{"formula": "clean (01-12) surface of Cr2O3", "case": "reaction Cr* + 3 Hhfac(g) → Cr vacancy holding 3 H + Cr(hfac)3(g) at a top Cr atom (originally bonded to 5 O), surface unit cell of 1.32 nm²", "xc": "HSE06-D3(BJ)//r2SCAN+rVV10", "remark": "r2SCAN+rVV10 missed its lab check on which materials etch", "overall reaction energy per atom removed [eV]": -2.30}
{"formula": "Ga3≡N• dangling bond near the Si3N4/polar GaN interfaces", "case": "1.0 Å deep in GaN, interface 2, N-face (000-1) GaN/Si3N4", "xc": "HSE", "remark": "one site in one model", "net spin moment (charge state -1) [μB]": 0.00, "length of the N atom's shortest bond, to Ga (charge state -1) [Å]": 1.838, "intrinsic atomic orbital (IAO) charge of the N atom (charge state -1) [e]": -0.93}
{"formula": "cubic TaC", "case": "Sn atom occupying a Ta lattice site (Sn_Ta)", "xc": "GGA-PBEsol", "remark": "not checked against measurements", "change in formation energy at a hydrostatic volume change of -1.5% [meV]": 133, "change in formation energy at a hydrostatic volume change of +1.5% [meV]": -136, "change in formation energy at -2% biaxial strain in the (001) plane [meV]": 275, "change in formation energy at +2% biaxial strain in the (001) plane [meV]": -319, "change in formation energy at -1% strain under uniaxial stress along [100] [meV]": 63, "change in formation energy at +1% strain under uniaxial stress along [100] [meV]": -68}
{"formula": "amorphous Si3N4 with 4.3 NH2 and 4.3 NH per nm²", "case": "reaction N-H* + Hf(OtBu)4 → N-Hf(OtBu)3* + tBuOH (Hf(OtBu)4 = tetrakis(tert-butoxo)hafnium) at a full inhibitor layer of acetylacetone (enol) (bound by Hacac + NH2* → C5H7O2* + NH3; 3.4 per nm²), 1.16 nm² cell, gas at 10 Pa", "xc": "transition-state theory on ωB97M-V//r2SCAN+rVV10", "remark": "not checked against measurements; crowded by its periodic images; from a constrained structure, not a true saddle; its edge-sharing tetrahedra may be unusually reactive; one patch of a glass that a learned potential made; other bonds change too; the slab has a lower form; with estimated vibrations", "log10 of the rate constant of the reaction from the adsorbed state in s⁻¹ (250 °C)": -64.8}
{"formula": "YRh3Si2", "sg": "Imma", "case": "crystal structure from r2SCAN, cell edges c, a, b in order of increasing length", "xc": "HSE06 + Boltzmann transport with a constant relaxation time", "remark": "the same calculation in r2SCAN missed its lab check on Hall coefficients for a constant mean free path; a component's sign depends on the scattering that is assumed; so anisotropic that a polycrystal's value can lie far from the mean", "ordinary weak-field Hall coefficient at 295 K (negative if electron-like) (field along a) [×10⁻¹⁰ m³/C]": 17.3, "ordinary weak-field Hall coefficient at 295 K (negative if electron-like) (field along b) [×10⁻¹⁰ m³/C]": 39.1, "ordinary weak-field Hall coefficient at 295 K (negative if electron-like) (field along c) [×10⁻¹⁰ m³/C]": 46.3, "ordinary weak-field Hall coefficient at 295 K (negative if electron-like) (averaged over directions) [×10⁻¹⁰ m³/C]": 34.3}
{"formula": "amorphous mixed oxide of indium, gallium and zinc in the atomic proportions 1:3:2", "case": "O atom (bonded to 1 Ga and 2 Zn; 3.22 Å from the defect) at an O vacancy holding two H (charge 0; as two H on metals; the missing O was bonded to 1 Ga and 3 Zn; nearest metals Ga at 1.8 Å, Zn at 2.0 Å, Zn at 2.2 Å, Zn at 2.2 Å and Ga at 3.0 Å)", "xc": "LAK on r2SCAN geometries", "remark": "such values missed their lab check; a learned potential made the glass", "quadrupole coupling C_Q of ¹⁷O [MHz]": 4.41}
{"formula": "unsupported (100) nanosheet comprising 8 cationic layers of t-ZrO2 (P42/nmc)", "case": "indexed with a = 3.6 Å, b = 3.6 Å, c = 5.2 Å, coverage of 1 HCl per 37 Å² on each surface", "xc": "LDA on r2SCAN+rVV10 geometries", "remark": "not checked against measurements; rough, as the bare film leaves this phase", "energy change from the bare film (per HCl taken up, negative if favorable) [eV]": -2.010}
{"formula": "WSi2", "sg": "I4/mmm", "case": "self-supporting film (orientation (110), thickness 0.91 nm), 4 monolayers", "xc": "r²SCAN", "density of states at the Fermi level [states/(eV atom)]": 0.462}
{"formula": "diamond cubic Si", "sg": "Fd-3m", "case": "interstitial Co (Co_i), in the most stable geometry along its diffusion pathway", "xc": "HSE", "remark": "the same calculation in r2SCAN missed its lab check", "isotropic principal value of the elastic dipole (positive if it expands the crystal) (charge +1, Fermi level at the valence band top) [eV]": 2.7}
{"formula": "gaseous V(OiPr)2", "case": "name: diisopropoxovanadium", "xc": "ωB97M-V without VV10//ωB97X-D3(BJ)", "remark": "not checked against measurements", "mean static electronic polarizability [Å³]": 18.7}
{"formula": "amorphous mixed oxide of indium, gallium and zinc in the atomic proportions 1:1:2", "case": "O atom (bonded to 1 In and 3 Zn; 2.58 Å from the defect) at an O vacancy holding one H (charge -1; as H on metal; the missing O was bonded to 2 In and 2 Zn; nearest metals Zn at 1.6 Å, In at 1.9 Å, Zn at 2.3 Å, In at 2.8 Å and Zn at 3.5 Å)", "xc": "r²SCAN", "remark": "not checked against measurements; a learned potential made the glass; metals trap two of the electrons, and in HSE06 such forms are almost never as stable as charge +1; without the cell's charged background, about 0.2 eV higher per unit of positive charge; with the core hole its sign may differ", "initial-state O 1s binding-energy shift (relative to its element's mean in the defect-free film) [eV]": 0.52, "initial-state O 1s binding-energy shift (relative to the same atom without the defect) [eV]": 0.08}
{"formula": "AlMe3 adsorbed on fluorinated α-Al2O3(0001), with 5.1 terminal F and 5.1 bridging F per nm²", "case": "molecularly adsorbed at 0.73 per nm²", "xc": "rev-vdW-DF2//r2SCAN+rVV10", "remark": "not checked against measurements; partly dissociated, with a bond stretched by over 18%; at best metastable, as a reacted form is lower in r2SCAN+rVV10", "adsorption energy (against half a free Al2Me6 molecule) [eV]": -1.04}
{"formula": "HfZrO4", "sg": "Pc", "case": "N–Mg complex (N_O–Mg_Hf), polar orthorhombic phase, Hf and Zr in alternate (001) planes, charge +3, on the O site with 2 Hf at 2.04 to 2.13 Å and 1 Zr at 2.17 Å, atom: Mg with 6 O at 1.90 to 2.24 Å and 1 N at 2.44 Å, part of the defect", "xc": "HSE06 ΔSCF on r2SCAN geometries", "remark": "such values missed their lab check, which had only other elements; the frozen core may make Mg's shifts 10 to 20% too large", "core-level Mg 2p binding-energy shift (relative to Mg on Hf's site at charge -2) [eV]": 0.68}
{"formula": "InP", "sg": "F-43m", "case": "glide on (111) with slip vector 1/2[1-10], shuffle set, n = 2×10²⁰ cm⁻³", "xc": "PBEsol on r2SCAN geometries", "remark": "not checked against measurements", "unstable stacking fault energy (also relaxed sideways) [mJ/m²]": 747}
{"formula": "ZrSi2", "sg": "Cmcm", "case": "Zr self-interstitial (Zr_i)", "xc": "RPBE + dilute-defect thermodynamics", "remark": "not checked against measurements; a host atom left its site as it relaxed", "effective formation energy at low temperature (stoichiometric crystal) [eV]": 5.99}
{"formula": "Mn at the Σ7 (321)[-111] symmetric tilt grain boundary in fcc Rh", "case": "most stable site, one solute atom per 0.81 nm²", "xc": "r²SCAN", "shortest Mn-Rh distance from the solute [Å]": 2.67, "Bader charge of the Mn solute [e]": 0.91, "Hirshfeld magnetic moment of the Mn solute [μB]": 3.72, "Voronoi volume of the Mn solute [Å³]": 13.9}
{"formula": "polar dissociation of an isolated BClBr2 molecule to BBr2⁺ and Cl⁻ by electron impact", "xc": "ωB97M-V//ωB97X-D3(BJ)", "remark": "not checked against measurements", "thermochemical threshold energy at 0 K [eV]": 8.55}
{"formula": "V_Si near the HfO2/Si(001) interface", "case": "Si side of interface 1 (upper Si(001) face adjoining HfO2), depth 3.1 Å, site with 4 Si neighbors", "xc": "HSE", "remark": "one site in one model", "net spin moment (charge state 0) [μB]": 0.00, "shortest distance across the vacancy, Si-Si (charge state 0) [Å]": 2.68}
{"formula": "Si(OEt)4 adsorbed on bare Ge(100), with buckled dimers (p(2×2))", "case": "coverage 0.78 per nm², intact", "xc": "r2SCAN+rVV10", "deformation energy of the surface [eV]": 0.11, "deformation energy of the adsorbate [eV]": 0.28, "interaction energy of the deformed adsorbate and surface [eV]": -1.68, "nonlocal dispersion term of the adsorption energy [eV]": -0.69}
{"formula": "formation of SiI2N(C(CH3)(NCH(CH3)2))(CH(CH3)2)* and I* from SiI3N(C(CH3)(NCH(CH3)2))(CH(CH3)2)* on the CoSi(100) surface terminated by Co and Si atoms", "xc": "harmonic transition-state theory on rev-vdW-DF2", "remark": "this method missed its lab check on barriers; only an estimate, as no saddle converged", "log10 of the backward rate constant in s⁻¹ (300 °C, per site at unit coverages)": 3.8, "log10 of the reaction probability per collision from the gas (300 °C)": 0.0}
{"formula": "Ti in place of Hf in a stack of (001) monoclinic HfO2 between (111) TiN electrodes", "case": "z = 2.8 Å from the electrode's outer plane, interface 1, 6 O coordination, 6.3×10¹³ cm⁻²", "xc": "r²SCAN", "remark": "one site in one model; not checked against measurements", "formation energy at the electrode's Fermi level (against hcp Ti and hcp Hf) [eV]": 0.73}
{"formula": "gas-phase dissociative electron attachment e⁻ + 4-MeC6H4NH2 → C7H8N⁻ (SMILES Cc1ccc([NH])cc1) + H", "case": "parent molecule: 4-methylaniline", "xc": "B2GP-PLYP-D3(BJ)//ωB97X-D3(BJ)", "remark": "not checked against measurements", "thermochemical threshold energy at 0 K [eV]": 2.32}
{"formula": "Ru", "sg": "P63/mmc", "case": "interstitial H (H_i)", "xc": "LAK + defect scattering theory", "residual resistivity in the dilute limit (averaged over directions) [μΩ cm per at.%]": 0.329}
{"formula": "polar Pca2₁ phase of HfO2 with 12.5 cat.% La and 6.25 cat.% W", "case": "unstressed, one Hf26La4W2O64 special quasi-random structure, single-domain, long axis labelled 1, positive 3 along the polarization relative to the fluorite parent phase", "xc": "r2SCAN+rVV10", "remark": "not checked against measurements", "elastic constant C44 [GPa]": 79, "elastic constant C55 [GPa]": 67, "elastic constant C66 [GPa]": 99}